1. bare anatase TiO2(101), surface Ti atom (bonded to 5 O, and to N of the adsorbate; 0.8 Å below the adsorbate-free surface's top heavy atom) beside intact adsorbed N2O, coverage 0.86 per nm²: r2SCAN+rVV10 distance from Ti to its nearest bonded O neighbour 1.80 angstrom, longest Ti–O bond length 2.05 angstrom, surface–adsorbate Ti–N bond length 2.50 angstrom
2. O3 on clean Re(0001), 0.95 intact molecules per nm²: r2SCAN+rVV10 (remark: this method missed its lab check; at best metastable, as a reacted form is lower in r2SCAN+rVV10) energy of adsorption, negative when adsorption is favorable -3.79 eV
3. α-cristobalite SiO2(101) with 2.4 OSiMe3 and 2.4 OH per nm², gain peak (mostly the umbrella of CH3 bonded to Si) in the infrared difference spectrum (after less before, reacting groups only, field normal to the surface, 20 cm-1 line width) of the step O-H* + HfCl4 → O-HfCl3* + HCl, 1.6 nm² cell: r2SCAN+rVV10 (remark: such values missed their lab check in r2SCAN+rVV10; one of several forms of this termination; the product may have lower forms) band position (harmonic approximation) 1266 cm⁻¹
4. bare tetragonal SrTiO3(001), TiO2-ended, ordered monolayer of the amine C10H6F17N (R-NH2 → RNH2*, R = 1H,1H,2H,2H-perfluorodecyl), 2.2 molecules per nm², 2 per cell: optB88-vdW on rev-vdW-DF2 geometries (remark: this kind of calculation missed its lab check; such changes were mostly too negative) work function change upon coating (vacuum level shift, no band bending) -0.97 eV
5. monoclinic ZrO2, gallium substituting for zirconium, net magnetization 3 μB (q = +2), 2 μB (q = +1): DD-r2SCAN (remark: the same atoms are lower as another defect) generalised configuration coordinate offset ΔQ between the +2 and +1 charge states 2.52 amu^½ Å, max. atomic displacement, +2/+1 0.13 angstrom
6. hexagonal 2H-MoTe2 (P63/mmc) with Te sites 2.08% occupied by Se (5.4×10²⁰ dopants/cm³), bulk layered material, ordered neutral dopants, lattice constants fixed at pristine r2SCAN+rVV10 values, SOC neglected: r2SCAN on r2SCAN+rVV10 geometries (remark: not checked against measurements) ratio of free-carrier concentration in the host bands to dopant concentration 0.00
7. parallel bilayer of boron phosphide with its upper layer shifted 1/6 of the cell's long diagonal from Ab Ab stacking, sites lettered from the bottom, anions in capitals, Ab Bc is at 1/3: r2SCAN+rVV10 (remark: not checked against measurements) energy relative to Ab Bc stacking 25.16 meV per unit cell, vertical distance between the nearest atomic planes of adjacent layers 3.947 angstrom, potential step (top vacuum minus bottom vacuum) 40.4 mV
8. single Ir adatom at an A step (with a square microfacet) of fcc Co(111): RPBE (remark: the same calculation in r2SCAN+rVV10 missed its lab check on metal adatoms) adsorption energy at the base of the step, with respect to an isolated atom (negative means binding) -5.985 eV
9. cyclic CH2CH2CH2CHCHCH adsorbed on the Rh(100) surface: r2SCAN+rVV10//rev-vdW-DF2 (remark: the same calculation in rev-vdW-DF2 missed its lab check) formation energy relative to CH4(g) and H2(g) 4.11 eV
10. Ru(0001)-(1×1)-H with H in all fcc hollows, Hf atom (in a molecule with no bond to the surface; bonded to 4 I) of intact adsorbed HfI4, 0.99 nm⁻² coverage: r2SCAN on r2SCAN+rVV10 geometries (remark: a charge-transfer final state, so the main line may lie higher) q_Bader(Hf) with the core hole (hole charge included) 1.55 e, change in adsorbate Bader electron population from the ground state to the core-hole state (overestimates electron transfer) 0.85
11. Cl/Ge(001)-(2×1), neutral Al atom on Ge's site, periodic surface cell, 1.28 nm²: r2SCAN+rVV10 (remark: this method missed its lab check) segregation energy from the ninth to the sixth atomic layer, negative if favourable 0.00 eV, segregation energy from the 9th atomic layer to the surface layer, with the displaced Cl of that site given off as ½ Cl2, negative if favorable 1.84 eV
12. the reaction SiH3CH3* → SiH2CH3* + H* on Co/Si-terminated CoSi(100) precovered with 3.4 CH2CHCH2 per nm², 1.17 nm² cell: RPBE//rev-vdW-DF2 (remark: not checked against measurements; the layer rearranges into a higher form than its reference, and a lower one may exist) surface reaction energy ΔE, each adsorbate in its own cell 0.06 eV
13. ordered AlSb0.125As0.875 in F-43m, No. 216, zinc substituting for aluminum, ordered alloy, 16e, local environment 3As+1Sb, average bond 2.49 Å: HSE06 r_min(Zn–As), charge state q = 0 2.42 angstrom, displacement of Zn from the lattice site in charge state 0 0.16 angstrom, r_min(Zn–As), charge state q = -1 2.46 angstrom, displacement of Zn from the lattice site in charge state -1 0.04 angstrom
14. Na2Si2O5 in the amorphous state, reaction Na-O + NH3 → Na-NH2 + H-O of one molecule with one Na-O bond, one representative site: d(Na–O) = 2.24 Å, attacked Na neighbors 5 O, leaving O neighbors 1 Si + 3 Na, ∠Na–O–X = 86°, 116°, 120° from this bond: PBE0-D3(BJ) on r2SCAN+rVV10 geometries (remark: barely checked against measurements; a learned potential made the glass; other bonds change too; probably about 0.2 eV too low, to judge by coupled cluster on molecules; the search is unsure in glasses with a metal; the attacked bond doesn't fully break; includes a lasting rearrangement of the glass; a higher saddle may lie on the way) saddle-point energy (isolated molecule + pristine glass taken as zero) 1.68 eV
15. clean Al(111) single-crystal surface, ordered monolayer of the phosphonic acid C2H7O3P (R-PO(OH)2 → RPO3H* + ½ H2, R = ethyl): r2SCAN+rVV10 on rev-vdW-DF2 geometries (remark: this kind of calculation missed its lab check) optimal packing density among 3.63, 4.15 and 4.84 (lowest energy per molecule) 3.63 molecules/nm²
16. amorphous Ga-Zn-O with Ga:Zn = 1:5, Zn atom (bonded to 4 O; 3.91 Å from the defect) at interstitial H (charge +1; as a hydroxyl; nearest metals Zn at 2.3 Å, Zn at 2.4 Å, Zn at 2.4 Å, Ga at 2.6 Å and Zn at 3.1 Å): HSE06 on r2SCAN geometries (remark: such values missed their lab check; a learned potential made the glass; includes a lasting rearrangement of the glass) nuclear quadrupole coupling constant C_Q of ⁶⁷Zn -38.3 MHz
17. zinc-blende Si0.5Ge0.5, boron–vacancy complex (B_Si–V_Si), ordered compound, not a random alloy, M_tot(q = -2) = 1 μB, M_tot(q = -3) = 0 μB: HISS + one-dimensional multiphonon theory with HSE06 coupling (remark: the spin is unsure; the same atoms are lower as another defect; a lower electronic state was found; the pair isn't bound at some charges; such values missed their lab check badly, and real capture can be far faster) direct multiphonon-emission cross section for conduction-band electron capture at 300 K, q = -2 9.9e-19 cm²
18. h-BN in P6_3/mmc, No. 194, aluminum–boron complex (Al_B–B_N), at the measured lattice, charge +3, spin 1/2, about Cs symmetry, nucleus: B with 2 N at 1.40 to 1.43 Å, 3.01 Å from the atom with the most spin, mean of 2 alike: DD-PBE0 on HSE06 geometries ¹¹B isotropic HFCC -4.62 MHz, ¹¹B anisotropic hyperfine constant b (A∥ = a + 2b) 2.30 MHz, boron-11 quadrupole coupling constant (QCC) -3.60 MHz, atomic spin population (Voronoi partitioning) 0.042 electrons
19. Al-O bond breaking by HCl(aq) in Al2O3 modeled as an Al(OH)F(H2O)-OAl(OH)2(H2O) cluster, pathway with the new ligand coordinating to the metal first, 3 additional explicit waters, preformed etchant complex at 1 mol/L: ωB97M-V/SMD//B3LYP-D4 (remark: this method missed its lab check; includes the metal's uptake of water; the metal may hold too few waters; forms with a further bridge, which can be much lower, were left out) electronic energy of TS2 (Al-O bond cleavage) relative to the separated reactants -78.4 kJ mol⁻¹
20. aqueous Si-O scission with F⁻ as the etching species (Si(OSiH3)F2-OSiH3 cluster for SiO2), associative attack at 1 molar etchant, with 6 more water molecules included explicitly: ωB97M-V/SMD//B3LYP-D4 (remark: this method missed its lab check) Gibbs free energy of association of the separated reactants into the reactant complex at 25 °C 11.4 kJ mol⁻¹, Gibbs free energy of the first intermediate (adduct) relative to the separated reactants at 25 °C -18.1 kJ mol⁻¹, G_rel(TS2) at 25 °C (Si–O bond making, isolated reactants = 0) 8.6 kJ mol⁻¹, ΔG(IM2) relative to isolated reactants (adduct, T = 25 °C) -6.0 kJ mol⁻¹, ΔG‡ of TS3 (step with 2 H transfers) with respect to the separated reactants at 25 °C 26.7 kJ mol⁻¹, relative free energy ΔG of the adduct INT3 at 25 °C with the separated reactants as reference 16.3 kJ mol⁻¹
21. the aqueous cleavage of the Si-N bond of SiF3-N(CH3)SiH3 (a cluster model of SiCN) by acid hydrolysis with H3O⁺, 3 further explicit waters, etchant at 1 mol/L, an alternative to the lowest path found, associative path: PBE0-D3(BJ)/SMD//B3LYP-D4 (remark: this method missed its lab check; rough, as a constrained structure stands in for a saddle; ωB97M-V's Si-N barriers are far below those from measured etch rates) overall free-energy barrier ΔG‡ (25 °C, largest climb from the reactants or any earlier minimum) 60.2 kJ mol⁻¹
22. Si–N bond-breaking reaction with two HF in aqueous etching of SiCN, modeled by the Si(CH3)(NH2)2-NHSiH3 cluster, microsolvated by 3 additional H2O, c(preassociated etchant) = 1 mol/L, associative path: PBE0-D3(BJ)/SMD//B3LYP-D4 (remark: this method missed its lab check; in ωB97M-V/SMD it lies below a neighboring minimum, so is no barrier from that side) free energy of the Si–F bond-forming transition state TS1 relative to the isolated reactants at 25 °C 5.2 kJ mol⁻¹, relative Gibbs energy of TS2 (2 H transfers, 25 °C, separated reactants = 0) -39.5 kJ mol⁻¹
23. F-terminated amorphous HfO2 (6.7 F nm⁻²), C atom (bonded to 2 H, C and Zn, and to Hf of the surface) of intact adsorbed ZnEt2, 0.84 nm⁻² coverage: HSE06 ΔSCF on r2SCAN+rVV10 geometries (remark: not checked against measurements; one small patch, and a learned potential made the glass; the surface is metastable, as it has a lower form; a bond of the surface opens) CLS of C 1s relative to C bonded to 2 H, C and Zn in diethylzinc vapour 0.09 eV
24. unfunctionalized (10-10) face of ZnO in the wurtzite structure, surface O atom (bonded to 3 Zn, and to Zn of the adsorbate; level with the adsorbate-free surface's top heavy atom) beside the adsorbed product of the step ZnEt2 → ZnEt* + Et*, 0.75 nm⁻² coverage: r2SCAN on r2SCAN+rVV10 geometries (remark: the product may have lower forms) Bader charge on O in the ground state -1.26 e, q_Bader(O) with the core hole (hole charge included) -0.80 e